gaseous GaCl (name: gallium monochloride) was studied in G0W0@ωB97X-D3(BJ)//ωB97X-D3(BJ), where its electron binding energy of occupied level 1, numbered downward from the highest with degenerate levels taken together equals 9.9 eV. gaseous Hf(MeCp)Me(OMe) (name: methoxo(methyl)(methylcyclopentadienyl)hafnium) was studied in G0W0@ωB97X-D3(BJ)//ωB97X-D3(BJ) (remark: not checked against measurements), where its electron binding energy of occupied level 1, numbered downward from the highest with degenerate levels taken together equals 5.8 eV, its electron binding energy of occupied level 2, numbered downward from the highest with degenerate levels taken together equals 8.7 eV, its electron binding energy of occupied level 3, numbered downward from the highest with degenerate levels taken together equals 9.0 eV, its electron binding energy of occupied level 4, numbered downward from the highest with degenerate levels taken together equals 9.2 eV, its electron binding energy of occupied level 5, numbered downward from the highest with degenerate levels taken together equals 10.7 eV and its electron binding energy of occupied level 6, numbered downward from the highest with degenerate levels taken together equals 12.6 eV.